| compound | symmetry | system | method | calculated energy band gap [eV] |
|---|---|---|---|---|
| SrHBr | P4/nmm, No. 129 | on the lattice of SrHI | LDA | 3.49 |
| K3TaO8 | I-42m, No. 121 | +0.8% biaxial strain in the (001) plane | PBE0@PBE | 6.31 |
| SrMg2 | Cmcm | - | PBE | 0.00 |
| Sn2GePb5 | Pmm2 | +3% biaxial strain in the (001) plane, other dimensions held | PBE | 0.00 |